Calculated properties

formula  space group  system  method  remark  result
1T-HfS2  P-3m1  sheet, 4 layers  PBE0@PBE  -  IP 7.20 eV
BN  P-6m2  atomically thin sheet, 1-layer slab  DFT-LDA  -  IP 6.15 eV
Cu2GaInO4  P-3m1  neutral Ga vacancy, 32-atom cell, from the pure elements  PW91  doubtful: it includes the strain energy of another functional's geometry  formation enthalpy 6.30 eV
Hf2TiC2O  I4/mmm  -  MACE-MPA-0 (machine-learned potential)  -  cell volume per atom 11.6 A^3/atom